Relaxed structures from a DFT study of Al on Ga's site next to Mg on Ga's site in Ga2O3 (C2/m)

They can include metastable forms and reference structures, such as a clean host or a free molecule. Learned potentials proposed many of the starting structures, and made any amorphous part.

A periodic cell (AlGa66MgO102, charge +1, net moment 2 μB), relaxed in HSE06:
170
Lattice="-3.3664 -4.563 -11.2802 -1.3865 -12.168 5.6401 -10.8923 6.084 -5.6401" pbc="T T T"
Ga -13.562 1.52 -15.265
O -13.092 -4.57 -13.508
O -13.093 -1.523 -13.503
O -13.101 1.514 -13.486
Ga -10.19 -3.045 -12.938
Ga -10.202 0 -12.941
O -9.215 -4.571 -12.64
O -9.214 -1.52 -12.647
Ga -13.432 -6.097 -12.356
Ga -13.42 -3.048 -12.377
Ga -13.433 -0.004 -12.346
O -11.553 -6.083 -11.64
O -5.406 -4.564 -11.638
O -11.545 -3.045 -11.639
O -11.552 -0.009 -11.642
O -13.59 -4.557 -10.959
O -13.604 -7.601 -10.915
O -7.463 -6.084 -10.906
O -7.46 -3.044 -10.911
O -13.592 -1.532 -10.944
Ga -11.721 -10.641 -10.232
Ga -11.723 -7.598 -10.235
Ga -5.571 -6.074 -10.225
Ga -11.705 -4.557 -10.236
Ga -5.567 -3.042 -10.231
Ga -11.703 -1.533 -10.237
Ga -11.722 1.505 -10.23
O -9.812 -7.589 -9.898
O -3.657 -6.086 -9.908
O -9.804 -4.555 -9.895
O -9.804 -1.529 -9.897
O -9.813 1.506 -9.9
Ga -8.83 -9.112 -9.606
Ga -8.809 -6.076 -9.614
Ga -8.798 -3.042 -9.614
Ga -8.81 -0.006 -9.618
O -12.04 -12.17 -9.078
O -12.065 -9.115 -9.073
O -5.915 -7.602 -9.074
O -12.091 -6.059 -9.068
O -5.902 -4.56 -9.065
O -5.905 -1.52 -9.075
O -12.089 -0.029 -9.068
O -12.058 3.019 -9.058
O -12.106 -3.043 -9.048
O -8.354 -12.159 -7.847
O -8.349 -9.122 -7.842
O -8.345 -6.084 -7.842
O -8.342 -3.04 -7.841
O -8.337 0.002 -7.848
Ga -5.456 -10.644 -7.318
Ga -11.604 -9.125 -7.297
Ga -5.459 -7.607 -7.304
Ga -11.58 -6.086 -7.301
Ga -5.448 -4.565 -7.288
Ga -11.563 -3.037 -7.276
Ga -5.442 -1.515 -7.304
Ga -11.588 0.004 -7.3
Ga -11.59 3.037 -7.285
O -4.463 -12.162 -7.012
O -10.61 -10.642 -7.008
O -4.46 -9.126 -6.996
O -10.606 -7.608 -7.016
O -4.461 -6.093 -7.003
O -10.59 -4.567 -7.017
O -4.463 -3.041 -6.995
O -10.587 -1.508 -7.015
O -10.6 1.516 -7.007
O -10.602 4.557 -7.006
Ga -8.687 -13.686 -6.693
Ga -8.695 -10.645 -6.689
Ga -8.693 -7.602 -6.687
Ga -8.68 -4.56 -6.686
Ga -2.552 -3.07 -6.677
Ga -8.67 -1.517 -6.687
Ga -8.681 1.52 -6.688
O -6.8 -13.686 -6.01
O -6.792 -10.642 -6.009
O -12.945 -9.131 -5.992
O -6.797 -7.61 -5.999
O -12.948 -6.071 -6.03
O -6.798 -4.564 -5.996
O -6.781 -1.518 -6.003
O -6.792 1.522 -6.003
O -8.859 -12.169 -5.281
O -8.863 -9.129 -5.278
O -8.858 -6.086 -5.277
O -2.717 -4.578 -5.259
O -8.842 -3.04 -5.275
O -8.839 0.001 -5.28
O -8.838 3.043 -5.283
O -2.714 -1.553 -5.238
Ga -6.979 -12.176 -4.606
Ga -6.996 -9.121 -4.593
Ga -13.092 -7.629 -4.562
Ga -6.983 -6.075 -4.596
Ga -6.955 -3.046 -4.584
Ga -6.956 -0.002 -4.59
Ga -6.94 3.045 -4.597
O -5.039 -15.208 -4.262
O -5.055 -12.185 -4.277
O -5.054 -9.116 -4.253
O -11.186 -7.615 -4.277
O -5.061 -6.064 -4.281
O -11.185 -4.566 -4.276
O -11.185 -1.52 -4.281
O -5.044 -0.008 -4.276
O -11.179 1.522 -4.282
Ga -4.099 -10.658 -4.155
O -5.041 -3.056 -4.243
Ga -4.091 -7.579 -4.124
Ga -4.044 -13.697 -3.96
Ga -10.208 -9.139 -3.979
Ga -10.204 -6.089 -3.98
Ga -10.198 -3.044 -3.991
Ga -4.075 -1.529 -3.952
Ga -10.194 -0.003 -4
Ga -10.186 3.044 -3.999
Ga -4.043 -4.565 -3.933
O -7.302 -10.654 -3.454
O -7.298 -7.592 -3.438
O -7.289 -4.57 -3.42
O -7.288 -1.525 -3.431
O -7.274 1.526 -3.435
O -3.65 -10.683 -2.289
O -3.615 -13.696 -2.176
O -9.733 -9.131 -2.21
O -3.682 -7.453 -2.242
O -9.745 -6.09 -2.207
O -9.739 -3.049 -2.214
O -3.591 -1.519 -2.19
O -3.604 1.519 -2.198
O -3.639 -4.597 -2.145
Ga -6.859 -10.632 -1.675
Ga -6.837 -7.609 -1.661
Ga -6.81 -4.584 -1.652
Ga -6.837 -1.529 -1.654
O -5.828 -12.144 -1.399
O -5.854 -9.129 -1.443
O -5.774 -6.11 -1.371
O -11.992 -4.557 -1.374
O -5.848 -3.048 -1.353
Ga -10.073 -4.569 -1.052
Ga -10.07 -7.61 -1.05
Ga -3.936 -3.029 -1.038
Ga -3.933 0.005 -1.033
Ga -3.964 -12.256 -0.922
Mg -3.979 -9.102 -0.876
Al -3.956 -5.984 -0.912
O -2.021 -9.114 -0.365
O -8.176 -7.597 -0.367
O -2.098 -6.092 -0.426
O -8.173 -4.571 -0.371
O -2.05 -3.052 -0.353
O -4.095 -10.729 0.385
O -4.103 -7.46 0.363
O -10.236 -6.083 0.362
O -4.111 -4.58 0.374
Ga -2.203 -10.646 1.04
Ga -2.206 -7.602 1.024
Ga -2.198 -4.545 1.054
O -6.395 -9.117 1.34
O -6.448 -6.065 1.371
Ga -5.442 -10.657 1.669
Ga -5.438 -7.575 1.657
O -2.52 -12.179 2.204
O -2.565 -9.118 2.192
O -2.513 -6.071 2.186
Ga -2.079 -12.169 3.985
Ga -2.09 -9.122 3.97

A periodic cell (AlGa66MgO102, net moment 1 μB), relaxed in HSE06:
170
Lattice="-3.3664 -4.563 -11.2802 -1.3865 -12.168 5.6401 -10.8923 6.084 -5.6401" pbc="T T T"
Ga -13.552 1.524 -15.267
O -13.108 -4.569 -13.487
O -13.098 -1.521 -13.493
O -13.096 1.526 -13.49
Ga -10.203 -3.044 -12.94
Ga -10.2 -0.001 -12.941
O -9.221 -4.564 -12.646
O -9.217 -1.523 -12.646
Ga -13.443 -6.087 -12.322
Ga -13.435 -3.049 -12.346
Ga -13.429 0.008 -12.345
O -11.555 -6.077 -11.641
O -5.405 -4.554 -11.641
O -11.551 -3.04 -11.642
O -11.547 -0.005 -11.64
O -13.601 -7.603 -10.915
O -7.463 -6.062 -10.913
O -13.608 -4.554 -10.901
O -7.459 -3.036 -10.913
O -13.592 -1.522 -10.939
Ga -11.694 -10.645 -10.238
Ga -11.713 -7.602 -10.233
Ga -5.569 -6.083 -10.237
Ga -11.72 -4.56 -10.234
Ga -5.565 -3.042 -10.233
Ga -11.697 -1.519 -10.236
Ga -11.724 1.513 -10.221
O -9.809 -7.593 -9.898
O -3.649 -6.078 -9.907
O -9.808 -4.554 -9.899
O -9.794 -1.523 -9.905
O -9.807 1.511 -9.907
Ga -8.803 -9.109 -9.616
Ga -8.81 -6.078 -9.625
Ga -8.802 -3.043 -9.619
Ga -8.804 -0.001 -9.62
O -12.044 -12.163 -9.075
O -12.042 -9.128 -9.077
O -5.892 -7.595 -9.072
O -12.067 -6.076 -9.07
O -5.897 -4.561 -9.072
O -12.08 -3.026 -9.069
O -5.899 -1.518 -9.077
O -12.071 -0.021 -9.056
O -12.036 3.043 -9.078
O -8.356 -12.172 -7.851
O -8.359 -9.122 -7.835
O -8.354 -6.083 -7.847
O -8.342 -3.043 -7.846
O -8.347 -0.001 -7.846
Ga -5.453 -10.646 -7.3
Ga -11.593 -9.126 -7.3
Ga -5.453 -7.601 -7.306
Ga -11.593 -6.082 -7.298
Ga -5.444 -4.562 -7.296
Ga -11.586 -3.046 -7.298
Ga -5.449 -1.518 -7.299
Ga -11.583 0.003 -7.275
Ga -11.595 3.042 -7.298
O -4.463 -12.165 -7.002
O -10.605 -10.647 -7.008
O -4.463 -9.123 -7.004
O -10.609 -7.602 -7.007
O -4.457 -6.086 -6.992
O -10.601 -4.563 -7.012
O -4.457 -3.038 -7.016
O -10.594 -1.529 -7.015
O -10.595 1.526 -7.016
O -10.599 4.563 -7.015
Ga -8.684 -13.686 -6.683
Ga -8.691 -10.651 -6.695
Ga -8.692 -7.602 -6.686
Ga -8.681 -4.563 -6.689
Ga -2.546 -3.043 -6.683
Ga -8.683 -1.522 -6.687
Ga -8.679 1.523 -6.691
O -6.788 -13.684 -6.006
O -6.802 -10.65 -6.004
O -12.938 -9.124 -6.004
O -6.792 -7.604 -6.001
O -12.941 -6.073 -6
O -6.793 -4.569 -6.006
O -6.796 -1.517 -6.006
O -6.779 1.531 -6.013
O -8.846 -12.167 -5.274
O -8.86 -9.131 -5.274
O -8.85 -6.089 -5.278
O -2.708 -4.567 -5.279
O -8.846 -3.044 -5.279
O -2.71 -1.515 -5.272
O -8.846 0.004 -5.279
O -8.849 3.037 -5.278
Ga -6.949 -12.166 -4.593
Ga -6.983 -9.135 -4.601
Ga -13.098 -7.609 -4.592
Ga -6.968 -6.084 -4.586
Ga -6.956 -3.042 -4.594
Ga -6.957 0 -4.594
Ga -6.964 3.043 -4.592
O -5.035 -15.207 -4.272
O -5.033 -12.16 -4.251
O -5.061 -9.146 -4.285
O -11.185 -7.604 -4.273
O -11.176 -4.564 -4.283
O -5.046 -3.038 -4.289
O -11.179 -1.532 -4.27
O -5.044 0.001 -4.27
O -11.186 1.518 -4.261
O -5.04 -6.077 -4.249
Ga -4.102 -7.619 -4.128
Ga -4.052 -13.687 -3.979
Ga -10.209 -9.131 -3.981
Ga -10.193 -6.087 -3.981
Ga -4.038 -4.544 -3.955
Ga -10.186 -3.044 -3.978
Ga -4.059 -1.522 -3.973
Ga -10.2 -0.005 -3.988
Ga -10.2 3.04 -3.988
Ga -4.042 -10.644 -3.938
O -7.283 -10.645 -3.425
O -7.295 -7.622 -3.44
O -7.305 -4.56 -3.444
O -7.296 -1.519 -3.436
O -7.297 1.519 -3.435
O -3.673 -7.758 -2.251
O -3.59 -13.689 -2.204
O -9.737 -9.126 -2.21
O -9.732 -6.087 -2.208
O -3.549 -4.503 -2.223
O -9.737 -3.044 -2.202
O -3.6 -1.507 -2.201
O -3.597 1.523 -2.198
O -3.641 -10.609 -2.147
Ga -6.805 -10.63 -1.655
Ga -6.843 -7.608 -1.658
Ga -6.834 -4.579 -1.667
Ga -6.839 -1.527 -1.659
O -5.844 -12.167 -1.361
O -5.775 -9.106 -1.372
O -5.875 -6.103 -1.412
O -11.982 -4.565 -1.373
O -5.857 -3.047 -1.371
Ga -3.929 -3.053 -1.054
Ga -3.933 -12.18 -1.046
Ga -10.074 -7.608 -1.047
Mg -3.951 -6.028 -0.965
Ga -10.066 -4.567 -1.045
Ga -3.937 -0.002 -1.038
Al -3.954 -9.212 -0.913
O -2.095 -9.124 -0.425
O -8.184 -7.621 -0.362
O -8.181 -4.563 -0.362
O -2.029 -3.023 -0.354
O -2.003 -6.114 -0.332
O -4.097 -7.736 0.349
O -4.106 -10.621 0.373
O -10.227 -6.086 0.36
O -4.085 -4.487 0.41
Ga -2.21 -7.597 1.024
Ga -2.214 -4.565 1.043
Ga -2.196 -10.656 1.059
O -6.441 -9.131 1.371
O -6.406 -6.085 1.36
Ga -5.426 -7.618 1.643
Ga -5.455 -10.647 1.676
O -2.542 -12.169 2.207
O -2.509 -9.131 2.194
O -2.561 -6.091 2.21
Ga -2.082 -12.168 3.985
Ga -2.075 -9.126 3.976

A periodic cell (AlGa66MgO102, charge -1), relaxed in HSE06:
170
Lattice="-3.3664 -4.563 -11.2802 -1.3865 -12.168 5.6401 -10.8923 6.084 -5.6401" pbc="T T T"
Ga -13.565 -1.52 -15.253
Ga -13.552 1.525 -15.257
O -13.11 -4.563 -13.48
O -13.105 -1.516 -13.477
O -13.101 1.526 -13.481
Ga -10.209 -3.044 -12.944
Ga -10.206 -0.002 -12.94
O -9.221 -4.564 -12.654
O -9.221 -1.524 -12.649
Ga -13.442 -6.081 -12.319
Ga -13.444 -3.039 -12.316
Ga -13.441 0.004 -12.313
O -11.55 -6.082 -11.644
O -5.404 -4.554 -11.649
O -11.551 -3.045 -11.648
O -11.548 0.001 -11.64
O -13.603 -7.601 -10.91
O -7.458 -6.068 -10.918
O -13.604 -4.563 -10.901
O -7.462 -3.039 -10.918
O -13.603 -1.522 -10.908
Ga -11.692 -10.651 -10.24
Ga -11.709 -7.609 -10.233
Ga -5.568 -6.092 -10.24
Ga -11.708 -4.567 -10.237
Ga -5.566 -3.044 -10.24
Ga -11.716 -1.521 -10.226
Ga -11.715 1.521 -10.224
O -9.802 -7.605 -9.902
O -3.648 -6.076 -9.909
O -9.793 -4.569 -9.915
O -9.796 -1.524 -9.915
O -9.795 1.521 -9.914
Ga -8.791 -9.123 -9.63
Ga -8.801 -6.09 -9.628
Ga -8.811 -3.045 -9.623
Ga -8.812 -0.002 -9.621
O -12.052 -12.166 -9.074
O -12.044 -9.132 -9.075
O -5.888 -7.6 -9.069
O -12.051 -6.086 -9.073
O -5.899 -4.562 -9.08
O -12.027 -3.052 -9.084
O -5.905 -1.522 -9.078
O -12.037 -0.002 -9.066
O -12.023 3.053 -9.082
O -8.36 -12.175 -7.847
O -8.36 -9.127 -7.842
O -8.354 -6.085 -7.848
O -8.349 -3.045 -7.848
O -8.357 -0.005 -7.846
Ga -5.442 -13.69 -7.299
Ga -5.453 -10.649 -7.297
Ga -11.587 -9.127 -7.301
Ga -5.443 -7.604 -7.296
Ga -11.587 -6.084 -7.299
Ga -5.447 -4.561 -7.303
Ga -11.615 -3.045 -7.299
Ga -5.455 -1.519 -7.3
Ga -11.607 -0.002 -7.276
Ga -11.591 3.042 -7.3
O -4.463 -12.167 -6.995
O -10.604 -10.65 -7.007
O -4.461 -9.129 -7.013
O -10.601 -7.605 -7.008
O -4.459 -6.079 -7.006
O -10.604 -4.561 -7.012
O -4.461 -3.037 -7.019
O -10.609 -1.532 -7.015
O -10.601 1.521 -7.017
O -10.597 4.566 -7.016
Ga -8.688 -13.692 -6.69
Ga -8.688 -10.652 -6.695
Ga -8.683 -7.606 -6.687
Ga -8.687 -4.566 -6.687
Ga -2.547 -3.036 -6.681
Ga -8.7 -1.526 -6.688
Ga -8.692 1.518 -6.687
O -6.792 -13.689 -6.005
O -6.802 -10.655 -6.003
O -12.933 -9.12 -6.007
O -6.796 -7.604 -6.008
O -12.936 -6.084 -6.006
O -6.795 -4.566 -6.012
O -6.804 -1.519 -6.01
O -6.796 1.519 -6.009
O -8.849 -12.171 -5.273
O -8.85 -9.131 -5.276
O -8.842 -6.087 -5.278
O -2.706 -4.558 -5.279
O -8.851 -3.042 -5.279
O -2.71 -1.516 -5.272
O -8.857 -0.002 -5.276
O -8.855 3.038 -5.274
Ga -6.956 -12.165 -4.591
Ga -6.958 -9.13 -4.594
Ga -13.093 -7.598 -4.599
Ga -6.942 -6.092 -4.583
Ga -6.959 -3.044 -4.599
Ga -6.961 0 -4.599
Ga -6.963 3.042 -4.595
O -5.036 -15.206 -4.268
O -5.041 -12.159 -4.255
O -5.052 -9.133 -4.302
O -11.175 -7.601 -4.273
O -5.028 -6.094 -4.261
O -11.176 -4.567 -4.272
O -5.05 -3.04 -4.294
O -11.185 -1.53 -4.257
O -5.045 0 -4.272
O -11.184 1.524 -4.254
Ga -4.055 -13.681 -3.974
Ga -4.054 -10.632 -3.951
Ga -10.195 -9.126 -3.981
Ga -10.184 -6.083 -3.98
Ga -4.05 -4.558 -3.964
Ga -10.194 -3.044 -3.976
Ga -4.06 -1.526 -3.976
Ga -10.207 -0.002 -3.979
Ga -4.046 -7.627 -3.936
O -7.292 -10.647 -3.425
O -7.298 -7.621 -3.436
O -7.306 -4.559 -3.448
O -7.298 -1.52 -3.439
O -7.306 1.518 -3.438
O -3.598 -13.679 -2.199
O -3.63 -10.608 -2.169
O -9.741 -9.129 -2.205
O -3.576 -7.747 -2.202
O -9.732 -6.084 -2.203
O -3.538 -4.504 -2.238
O -9.738 -3.042 -2.199
O -3.604 -1.515 -2.203
O -3.601 1.519 -2.209
Ga -6.817 -10.633 -1.651
Ga -6.816 -7.612 -1.656
Ga -6.841 -4.577 -1.667
Ga -6.837 -1.527 -1.663
O -5.853 -12.17 -1.366
O -5.808 -9.13 -1.35
O -5.894 -6.086 -1.389
O -11.982 -4.565 -1.364
O -5.859 -3.047 -1.376
Mg -3.927 -6.107 -1.051
Ga -3.928 -3.074 -1.058
Ga -3.938 -12.149 -1.044
Al -3.932 -9.112 -1.029
Ga -10.069 -7.607 -1.044
Ga -10.069 -4.565 -1.04
Ga -3.936 -0.006 -1.046
O -2.073 -9.157 -0.383
O -8.184 -7.622 -0.362
O -8.189 -4.556 -0.358
O -2.026 -3.02 -0.358
O -1.989 -6.094 -0.303
O -4.103 -10.621 0.346
O -4.09 -7.732 0.37
O -10.229 -6.085 0.365
O -4.081 -4.498 0.393
Ga -2.206 -10.635 1.035
Ga -2.222 -7.6 1.028
Ga -2.218 -4.577 1.037
O -6.448 -9.134 1.387
O -6.412 -6.092 1.375
Ga -5.422 -7.624 1.641
Ga -5.439 -10.645 1.65
O -2.538 -12.16 2.199
O -2.517 -9.132 2.209
O -2.567 -6.093 2.22
Ga -2.081 -12.167 3.975

A periodic cell (AlGa66MgO102, charge +1, net moment 2 μB), relaxed in DD-r2SCAN (26.5% exact exchange):
170
Lattice="-3.3153 -4.5262 -11.2031 -1.3831 -12.0698 5.6015 -10.7797 6.0349 -5.6015" pbc="T T T"
Ga -13.404 1.509 -15.161
O -12.937 -4.532 -13.416
O -12.938 -1.509 -13.412
O -12.948 1.503 -13.395
Ga -10.089 0.001 -12.852
Ga -10.078 -3.019 -12.849
O -9.105 -4.532 -12.556
O -9.104 -1.506 -12.562
Ga -13.284 -6.046 -12.271
Ga -13.27 -3.021 -12.293
Ga -13.283 -0.002 -12.262
O -11.423 -6.031 -11.556
O -5.334 -4.525 -11.554
O -11.414 -3.018 -11.556
O -11.421 -0.007 -11.558
O -13.447 -4.518 -10.888
O -13.447 -1.519 -10.876
O -13.461 -7.537 -10.843
O -7.378 -6.032 -10.835
O -7.374 -3.017 -10.84
Ga -11.596 -10.553 -10.162
Ga -11.598 -7.534 -10.164
Ga -5.504 -6.024 -10.156
Ga -11.581 -4.519 -10.165
Ga -5.5 -3.016 -10.161
Ga -11.578 -1.519 -10.166
Ga -11.597 1.493 -10.159
O -9.706 -7.524 -9.826
O -3.609 -6.036 -9.837
O -9.698 -4.516 -9.824
O -9.698 -1.515 -9.826
O -9.707 1.495 -9.829
Ga -8.706 -0.005 -9.551
Ga -8.727 -9.035 -9.538
Ga -8.705 -6.024 -9.547
Ga -8.694 -3.015 -9.548
O -11.919 -12.07 -9.014
O -11.946 -9.039 -9.01
O -5.852 -7.539 -9.013
O -11.972 -6.008 -9.004
O -5.84 -4.522 -9.002
O -11.987 -3.017 -8.985
O -5.845 -1.508 -9.012
O -11.97 -0.028 -9.004
O -11.938 2.996 -8.996
O -8.253 -12.059 -7.793
O -8.248 -9.046 -7.787
O -8.245 -6.033 -7.788
O -8.243 -3.014 -7.788
O -8.238 0.003 -7.794
Ga -5.4 -10.556 -7.268
Ga -5.403 -7.544 -7.256
Ga -11.463 -6.037 -7.251
Ga -5.384 -1.5 -7.253
Ga -11.489 -9.051 -7.247
Ga -5.39 -4.526 -7.238
Ga -11.444 -3.011 -7.227
Ga -11.47 0.007 -7.25
Ga -11.474 3.016 -7.236
O -4.409 -12.061 -6.966
O -10.497 -10.555 -6.962
O -4.405 -9.05 -6.95
O -10.492 -7.547 -6.97
O -4.406 -6.043 -6.956
O -10.476 -4.53 -6.972
O -10.473 -1.494 -6.969
O -10.485 1.508 -6.961
O -10.488 4.523 -6.961
O -4.408 -3.014 -6.95
Ga -8.593 -13.574 -6.646
Ga -8.601 -10.557 -6.642
Ga -8.598 -7.539 -6.639
Ga -8.585 -4.522 -6.64
Ga -2.516 -3.044 -6.63
Ga -8.575 -1.503 -6.64
Ga -8.585 1.51 -6.641
O -6.725 -13.575 -5.965
O -6.716 -10.555 -5.963
O -6.721 -7.547 -5.954
O -12.815 -6.023 -5.986
O -6.722 -4.525 -5.951
O -6.705 -1.504 -5.957
O -6.715 1.511 -5.957
O -12.811 -9.057 -5.947
O -8.748 3.02 -5.251
O -8.771 -12.07 -5.249
O -8.775 -9.054 -5.245
O -8.77 -6.035 -5.245
O -2.687 -4.541 -5.227
O -8.754 -3.014 -5.242
O -2.683 -1.541 -5.205
O -8.75 0.003 -5.247
Ga -6.909 -12.078 -4.574
Ga -6.928 -9.046 -4.56
Ga -6.913 -6.023 -4.563
Ga -6.885 -3.019 -4.552
Ga -6.885 0.001 -4.559
Ga -6.869 3.023 -4.566
Ga -12.963 -7.566 -4.532
O -11.069 1.511 -4.25
O -4.988 -15.085 -4.23
O -5.005 -12.088 -4.244
O -5.006 -9.042 -4.224
O -11.076 -7.552 -4.244
O -5.01 -6.013 -4.247
O -11.075 -4.528 -4.244
O -4.991 -3.03 -4.211
O -11.075 -1.506 -4.25
O -4.992 -0.006 -4.243
Ga -4.056 -10.572 -4.134
Ga -4.049 -7.519 -4.108
Ga -10.102 -9.064 -3.951
Ga -10.097 -6.039 -3.952
Ga -10.092 -3.018 -3.963
Ga -10.086 -0.002 -3.973
Ga -10.079 3.02 -3.972
Ga -3.995 -13.586 -3.933
Ga -3.995 -4.526 -3.907
Ga -4.027 -1.515 -3.924
O -7.238 -10.567 -3.429
O -7.234 -7.528 -3.414
O -7.226 -4.53 -3.396
O -7.223 -1.51 -3.406
O -7.208 1.516 -3.41
O -3.604 -10.596 -2.278
O -3.571 -13.585 -2.161
O -9.629 -9.055 -2.195
O -3.632 -7.402 -2.237
O -9.642 -6.038 -2.192
O -9.637 -3.022 -2.199
O -3.547 -1.505 -2.175
O -3.558 1.508 -2.184
O -3.593 -4.557 -2.131
Ga -6.796 -10.544 -1.663
Ga -6.775 -7.544 -1.65
Ga -6.751 -4.545 -1.64
Ga -6.776 -1.515 -1.642
O -5.77 -12.045 -1.394
O -5.795 -9.052 -1.443
O -5.719 -6.056 -1.368
O -11.875 -4.517 -1.367
O -5.79 -3.021 -1.346
Ga -9.972 -7.545 -1.042
Ga -9.976 -4.529 -1.044
Ga -3.898 -3.001 -1.03
Ga -3.894 0.007 -1.025
Ga -3.926 -12.159 -0.914
Mg -3.94 -9.03 -0.868
Al -3.92 -5.93 -0.904
O -1.999 -9.04 -0.359
O -8.097 -7.533 -0.36
O -2.075 -6.038 -0.417
O -8.096 -4.53 -0.363
O -2.028 -3.024 -0.348
O -4.06 -10.644 0.378
O -4.068 -7.398 0.357
O -10.144 -6.032 0.356
O -4.077 -4.536 0.37
Ga -2.187 -10.559 1.033
Ga -2.19 -7.539 1.017
Ga -2.181 -4.508 1.045
O -6.341 -9.041 1.334
O -6.392 -6.013 1.366
Ga -5.387 -7.511 1.647
Ga -5.39 -10.569 1.658
O -2.509 -12.079 2.19
O -2.553 -9.043 2.177
O -2.502 -6.021 2.171
Ga -2.083 -9.046 3.942
Ga -2.072 -12.068 3.957

A periodic cell (AlGa66MgO102, net moment 1 μB), relaxed in DD-r2SCAN (26.5% exact exchange):
170
Lattice="-3.3153 -4.5262 -11.2031 -1.3831 -12.0698 5.6015 -10.7797 6.0349 -5.6015" pbc="T T T"
Ga -13.395 1.512 -15.162
O -12.955 -4.533 -13.395
O -12.944 -1.509 -13.402
O -12.943 1.514 -13.398
Ga -10.091 -3.02 -12.851
Ga -10.088 -0.001 -12.852
O -9.112 -4.528 -12.561
O -9.107 -1.511 -12.561
Ga -13.286 -3.025 -12.262
Ga -13.28 0.008 -12.262
Ga -13.296 -6.038 -12.236
O -11.425 -6.028 -11.557
O -5.333 -4.517 -11.556
O -11.421 -3.016 -11.558
O -11.417 -0.005 -11.556
O -13.448 -1.51 -10.871
O -13.458 -7.542 -10.843
O -7.379 -6.013 -10.841
O -13.466 -4.517 -10.83
O -7.374 -3.012 -10.84
Ga -11.57 -10.56 -10.169
Ga -11.589 -7.541 -10.163
Ga -5.502 -6.034 -10.167
Ga -11.596 -4.522 -10.163
Ga -5.498 -3.018 -10.162
Ga -11.573 -1.508 -10.167
Ga -11.599 1.5 -10.152
O -9.705 -7.532 -9.826
O -3.602 -6.029 -9.836
O -9.703 -4.518 -9.828
O -9.688 -1.511 -9.834
O -9.701 1.498 -9.836
Ga -8.708 -6.029 -9.558
Ga -8.7 -3.019 -9.552
Ga -8.701 -0.001 -9.553
Ga -8.703 -9.035 -9.548
O -11.925 -12.065 -9.012
O -11.924 -9.055 -9.014
O -5.83 -7.534 -9.01
O -11.948 -6.026 -9.006
O -5.836 -4.524 -9.008
O -11.962 -3.001 -9.004
O -5.838 -1.506 -9.013
O -11.952 -0.023 -8.994
O -11.916 3.018 -9.015
O -8.258 -12.074 -7.797
O -8.26 -9.048 -7.782
O -8.255 -6.035 -7.793
O -8.244 -3.019 -7.792
O -8.249 -0.001 -7.792
Ga -5.397 -7.54 -7.257
Ga -5.396 -10.56 -7.25
Ga -11.478 -9.053 -7.25
Ga -11.478 -6.034 -7.248
Ga -5.386 -4.526 -7.245
Ga -11.469 -3.023 -7.247
Ga -5.393 -1.506 -7.248
Ga -11.467 0.004 -7.227
Ga -11.481 3.018 -7.249
O -4.409 -12.067 -6.956
O -10.492 -10.561 -6.962
O -4.409 -9.049 -6.958
O -10.496 -7.542 -6.961
O -10.487 -4.528 -6.966
O -4.403 -3.014 -6.969
O -10.482 -1.517 -6.969
O -10.482 1.514 -6.971
O -10.487 4.526 -6.969
O -4.403 -6.038 -6.946
Ga -8.591 -13.576 -6.636
Ga -8.597 -10.565 -6.648
Ga -8.598 -7.541 -6.639
Ga -8.587 -4.527 -6.642
Ga -2.511 -3.019 -6.635
Ga -8.59 -1.51 -6.64
Ga -8.586 1.51 -6.644
O -6.713 -13.574 -5.96
O -6.727 -10.564 -5.959
O -12.805 -9.051 -5.959
O -6.717 -7.543 -5.955
O -12.808 -6.025 -5.955
O -6.719 -4.532 -5.96
O -6.721 -1.506 -5.96
O -6.706 1.517 -5.967
O -8.758 -12.07 -5.241
O -8.772 -9.058 -5.242
O -8.762 -6.04 -5.245
O -2.678 -4.531 -5.246
O -8.758 -3.019 -5.247
O -2.68 -1.505 -5.239
O -8.759 0.004 -5.246
O -8.761 3.013 -5.246
Ga -6.88 -12.068 -4.561
Ga -6.914 -9.063 -4.568
Ga -12.97 -7.548 -4.56
Ga -6.9 -6.034 -4.553
Ga -6.887 -3.017 -4.562
Ga -6.888 0 -4.563
Ga -6.893 3.018 -4.56
O -5.011 -9.073 -4.251
O -11.067 -4.528 -4.251
O -4.996 -3.013 -4.255
O -4.985 -15.085 -4.239
O -4.983 -12.062 -4.218
O -11.076 -7.543 -4.241
O -4.992 -6.025 -4.219
O -11.071 -1.521 -4.238
O -4.993 0 -4.236
O -11.077 1.506 -4.228
Ga -4.06 -7.555 -4.113
Ga -4.004 -13.577 -3.951
Ga -10.103 -9.058 -3.953
Ga -10.087 -6.039 -3.952
Ga -10.095 -0.006 -3.96
Ga -10.094 3.016 -3.961
Ga -3.994 -10.558 -3.91
Ga -3.991 -4.507 -3.927
Ga -10.08 -3.02 -3.949
Ga -4.01 -1.511 -3.944
O -7.22 -10.561 -3.4
O -7.232 -7.561 -3.416
O -7.242 -4.522 -3.419
O -7.232 -1.507 -3.411
O -7.231 1.507 -3.41
O -3.547 -13.579 -2.188
O -9.635 -9.053 -2.195
O -3.624 -7.688 -2.245
O -9.63 -6.038 -2.193
O -3.503 -4.463 -2.207
O -9.635 -3.019 -2.186
O -3.556 -1.495 -2.185
O -3.552 1.511 -2.181
O -3.596 -10.525 -2.133
Ga -6.772 -4.542 -1.654
Ga -6.746 -10.545 -1.643
Ga -6.783 -7.55 -1.647
Ga -6.779 -1.514 -1.647
O -5.787 -12.069 -1.353
O -5.721 -9.035 -1.369
O -5.817 -6.055 -1.408
O -11.866 -4.528 -1.366
O -5.799 -3.022 -1.363
Ga -3.895 -12.083 -1.037
Ga -9.977 -7.547 -1.039
Mg -3.913 -5.975 -0.957
Ga -9.969 -4.53 -1.037
Ga -3.891 -3.027 -1.043
Ga -3.898 -0.002 -1.029
Al -3.919 -9.141 -0.904
O -2.073 -9.053 -0.416
O -8.106 -7.56 -0.355
O -8.103 -4.526 -0.355
O -1.982 -6.064 -0.326
O -2.008 -2.998 -0.347
O -4.063 -7.672 0.343
O -4.072 -10.541 0.37
O -10.136 -6.037 0.354
O -4.052 -4.448 0.405
Ga -2.194 -7.537 1.017
Ga -2.198 -4.529 1.035
Ga -2.18 -10.57 1.051
O -6.386 -9.057 1.365
O -6.353 -6.035 1.354
Ga -5.376 -7.556 1.633
Ga -5.404 -10.562 1.667
O -2.53 -12.071 2.193
O -2.5 -9.058 2.181
O -2.55 -6.042 2.195
Ga -2.07 -9.053 3.949
Ga -2.076 -12.07 3.958
